Computed values

formula, system, method, remark, product-state length of the newly formed Co–N bond [Å]
a-Si3N4 with an areal density of 4.3 per nm² for NH2 and 4.3 per nm² for NH, "reaction CCTBA → Co2(CO)5(C6H10)* + CO (CCTBA = dicobalt hexacarbonyl tert-butylacetylene), 1.16 nm² supercell", r2SCAN+rVV10, its edge-sharing tetrahedra may be unusually reactive; one patch of a glass that a learned potential made; the reference surface relaxed to a lower form; the slab has a lower form, 2.17